Calculated properties

[DFT-PBE] WGeSi(100) surface (I4mm, #107), 4.9 Å thick layer: surface energy = 2.07 J/m²